Calculated properties

When In3Bi3S8 (space group R-3m, No. 166) is calculated with LDA, the density of states within about 0.4 eV of the Fermi level is 0.229 states/eV per atom.

We ran vdW-DF2 on the neutral selenium vacancy (VSe) (next to 3 Cu and 1 Mn) in Cu6MnWSe8 (space group P-4m2, No. 115) (32-atom supercell, elemental reference states) (remark: doubtful: it includes the strain energy of another functional's geometry) and found that its formation energy is 1.91 eV.

When O substituting for S (4-fold site) in SnZnS2 (space group P63mc) (6.25% O) is calculated with r2SCAN+rVV10, the lattice constant a is 3.786 Å, the lattice constant c is 14.60 Å, the mean distance from the doped site to its 4 nearest neighbours is 2.242 Å and the change in volume per atom is -2.698 %.

When In8AsP2Sb5 (space group Cm) is calculated with HSEsol, the calculated band gap is 0.00 eV.

We ran rev-vdW-DF2 on indium on the zinc site (InZn) in Mg3Pt4Zn (space group C2/m, No. 12) (1-in-4 replacement) (remark: doubtful: it includes the strain energy of another functional's geometry) and found that its substitution energy is 0.30 eV.

When W2Co4NiPt (space group Cmmm, No. 65) is calculated with RPA@r2SCAN, the energy of mixing from WCo2Pt and WCo2Ni in the P4/mmm structure is -7.352 meV/atom.

We ran r2SCAN on a neutral O vacancy (next to 2 Mg and 2 Zr) in Mg2ZrO4 (space group C2/m) (42-atom cell, from the pure elements) and found that its formation energy is 6.76 eV.

We ran r2SCAN+SOC on a two-dimensional structure of MgSnGe2O6 (space group R3, No. 146) (3 ML) (remark: doubtful) and found that its electron affinity is 2.91 eV.